First-principles data

r²SCAN run on HfNb5Pd2 (space group No. 71), biaxial ε∥ = -2%, (100) plane (remark: without LO-TO splitting) finished: highest zone-center phonon frequency = 233 cm⁻¹